Calculated properties

r2SCAN predicts that interstitial C in Ta2NbC2 (C2/c) has a C–host binding energy for a single guest atom of 1.41 eV, a volume change on inserting one C atom of 2.8 Å^3 and a net cell magnetic moment change ΔM for one added C atom of 0.00 μB.
HSE06 predicts that tetragonal Ag6GeO4(SO4) (I41/amd, #141) has a computed smallest direct band-gap energy Eg,dir of 0.88 eV, a calculated density of 6.27 g cm⁻³ and a decomposition energy ΔEd (compound minus competing phases) of -2 meV atom⁻¹.
r²SCAN, against HSE06's band edges predicts that substitutional Se on the Sn site in orthorhombic Ba4Sn3O10 (Cmce, #64) has a donor ionisation energy (EC − ED) of 2.74 eV and an ionisation energy of the defect's deepest level with respect to the closer band edge of 1.92 eV.
r²SCAN+D4 predicts that the (110) surface of La2ZnO4 (Pnma) has a γ_surf of 0.90 J/m2.
derived from r²SCAN, and from the RPA on the lowest face (on RPBE's orbitals, with r²SCAN's relaxation) gives orthorhombic NbWB2 (Amm2, #38) a shear modulus × atomic spacing / surface energy (RPA) of 14.8.
HSE06 gives tetragonal Cd2SiS4 (I-42m, #121) a mean atomic volume of 25.0 Å³/atom.
r2SCAN predicts that the (131) surface of Zr3ON (C2/m) (remark: on (131), next to Zr) has a dissociation barrier of adsorbed H2 (r2SCAN) of 0.27 eV, a transition-state energy ETS for dissociative adsorption of H2 (r²SCAN) of -0.15 eV and a DFT-r2SCAN energy of side-by-side H2 dissociation products of -1.25 eV.
HSE06, on the structure from r²SCAN, of the electrons alone, at long wavelengths predicts that triclinic Ge5Si11 (P1, #1) has a HSE06 refractive index of 3.464 and a birefringence Δn calculated with HSE06 of 0.004.
HSE06 gives rhombohedral YSb3Se6 (R3m, #160) a computed smallest direct band-gap energy Eg,dir of 0.84 eV and a computed E_gap with SO coupling of 0.72 eV.
r2SCAN predicts that hollandite-type RbV4O8 has a formation energy per atom of -2.61 eV atom⁻¹.
r2SCAN predicts that rhombohedral Ti2Ta4Al7 (R-3m, #166) has a current spin polarisation (positive for majority spin) of 23 %, a minimum directional plasma frequency of 2.70 eV, an ωp (maximum over directions) of 3.06 eV, a ρλ product of 18.0 10⁻¹⁶ Ω m², a ρ × λ (best axis) of 17.0 10⁻¹⁶ Ω m² and a highest ρλ among the transport axes of 20.2 10⁻¹⁶ Ω m².
r2SCAN gives tetragonal FeNi8 (I4/mmm, #139) a net magnetization of 0.96 μB/atom.
r2SCAN gives tetragonal BaHfN2 (P4/nmm, #129) a formation energy per atom of -1.57 eV atom⁻¹.
r²SCAN+rVV10 gives triclinic Hg8Zn3ReTe12 (P1, #1) a computed band gap Eg of 0.00 eV.
r2SCAN predicts that the tetragonal YRhGa3Ge(001) surface (I4mm, #107) has a γ_surf of 0.89 J/m2.
r2SCAN predicts that Al2SnTe (I-42d) has an energy cost of the most favourable interchange of two atoms of different species of 0.79 eV.
r²SCAN+U ΔSCF, scaled to measurement predicts that triclinic Sr2Sc2(B2O5)(BO3)2 (P-1, #2) has an estimated E_abs (Ce³⁺, lowest 4f→5d) of 3.89 eV.
r2SCAN predicts that the trigonal CuRu2O6(10-10) surface (P321, #150) has an electron work function of 6.05 eV.
r2SCAN gives rhombohedral LiZrS2 (R3m, #160) a mean atomic volume of 18.3 Å³/atom.
r2SCAN gives tetragonal Cu2MgSiTe4 (I-42m, #121) a calculated density of 5.15 g cm⁻³, a decomposition energy ΔEd (compound minus competing phases) of 24 meV atom⁻¹ and an E_coh of 3.25 eV atom⁻¹.
r²SCAN+rVV10, against HSE06's band edges predicts that substitutional As on the S site in orthorhombic Ag2S3 (Fdd2, #43) has a donor ionisation energy (EC − ED) of 1.56 eV, an energy of the defect's acceptor level (E_VBM = 0) of 0.52 eV, an ionisation energy of the defect's deepest level with respect to the closer band edge of 0.52 eV, a peak emission energy Eem of the defect of 1.04 eV and a classical capture barrier of 1.70 eV.
r²SCAN, against HSE06's band edges predicts that a S interstitial defect in tetragonal MgHgSi2As4 (I-4, #82) has a donor ionisation energy (EC − ED) of 1.32 eV and an ionisation energy of the defect's deepest level with respect to the closer band edge of 0.17 eV.
r²SCAN+U gives triclinic Ni8MnRh15O32 (P1, #1) a mean atomic volume of 11.0 Å³/atom.
r²SCAN+rVV10 predicts that monoclinic V3MoO4(PO4)4 (P2, #3) has a formation energy per atom of -2.42 eV atom⁻¹.